[r²SCAN] CdPtS3 (R-3): magnetic moment per atom = 0.00 μB per atom
[r²SCAN] tetragonal strontium digermanide (SrGe2) (I41/amd), (114) surface plane: surface formation energy = 0.61 J/m²
[r2SCAN+rVV10] orthorhombic rhodium dioxide (RhO2) (Pbcn): cell volume per atom = 10.2 Å³/atom
[r²SCAN] tetragonal Cs6O (I4/mmm): cell volume per atom = 80.9 Å³/atom
[Boltzmann equation in r2SCAN+U] Mg30NiCrO32 (P4/mmm): mean phonon Γ/ω at 300 K (r2SCAN+U BTE) = 1.27 %
[HSE06] hexagonal Nb3ThO6 (P6322): computed band gap = 0.00 eV
[r²SCAN] CsTaO3 (Pbcm), (110) surface: surface formation energy = 0.25 J/m²
[r2SCAN+U] monoclinic MoGdO4 (C2/c): E_form = -2.86 eV/atom
[HSE06+D3] orthorhombic SnOHN (Cmc21): cell volume per atom = 10.6 Å³/atom
[r²SCAN] cubic perovskite barium metaplumbate: E_form = -1.89 eV/atom
[r²SCAN] rhombohedral RuCo3Si4 (R3): density ρ = 7.16 g/cm3, cohesive energy = 5.39 eV/atom, total density of states (TDOS) at EF = 0.164 per eV per atom
[r2SCAN+rVV10] rhombohedral BiLiSe2 (R-3m): modulus of elasticity in shear = 26 GPa, Young's modulus (Y) = 64 GPa